PBEsol on HSE06 bands + spin-orbit coupling run on InGaN2 (P3m1) (remark: doubtful) finished: hole mobility at 300 K (along c) = 33.37 cm²/(V s)
PBEsol on HSE06 bands + spin-orbit coupling run on rhombohedral Al4C3 (R-3m) (remark: doubtful) finished: hole mobility at 300 K (along c) = 10.81 cm²/(V s)